DFT results

formula, space group, theory, result
VMoIrCu, Pmmm, PET-OMat-S (machine-learned potential), modulus of rigidity (Hill average) 108.9 GPa; Young's modulus (Voigt–Reuss–Hill average) 281.3 GPa; Poisson's ratio from the Hill-averaged bulk and shear moduli 0.292; polycrystalline longitudinal sound velocity 5.522 km/s; S-wave velocity of the polycrystalline material 2.993 km/s; Debye temperature from elastic constants 415.0 K
Rb3CO3F, #176, SevenNet-0 (machine-learned potential), modulus of rigidity (Hill average) 4.89 GPa; Young's modulus (Voigt–Reuss–Hill average) 13.58 GPa; stiffness matrix element C11 42.42 GPa; stiffness matrix element C12 13.89 GPa; stiffness matrix element C13 11.53 GPa; stiffness matrix element C33 27.83 GPa
ordered Mg0.25Cd0.5Hg0.25S0.25Se0.75, #6, MACE-MPA-0 (machine-learned potential), modulus of rigidity (Hill average) 14.36 GPa; Young's modulus (Voigt–Reuss–Hill average) 38.64 GPa; highest zone-center phonon frequency of the computed cell 281.4 1/cm; Cd3HgSSe3–Mg3HgSSe3 mixing energy (Amm2 endmembers as reference) 4.240 meV per atom; Poisson's ratio from the Hill-averaged bulk and shear moduli 0.345; polycrystalline longitudinal sound velocity 3.416 km/s
Mg2GaPN4, #31, DFT-PBEsol, modulus of rigidity (Hill average) 82.48 GPa; Young's modulus (Voigt–Reuss–Hill average) 211.9 GPa; Poisson's ratio from the Hill-averaged bulk and shear moduli 0.284; polycrystalline longitudinal sound velocity 8.412 km/s; S-wave velocity of the polycrystalline material 4.616 km/s